Computed values

Formula & System & Method & Remark & Binding energy E$_b$ of the nitrogen 1s level with respect to the vacuum level of the surface without adsorbates (calibrated to one measured line) [eV] \\
\hline
clean monoclinic HfO$_2$(001) surface & N atom (in H7NSi3; bonded to 3 Si) of reacted trisilylamine (split into H8NSi3 (on Hf and O) and H (on Hf)), coverage 0.95 per nm² & PBEsol ΔSCF on r2SCAN+rVV10 geometries & its lab check passed, but had no case like this; the surface is metastable, as it has a lower form; other products may be lower & 403.20 \\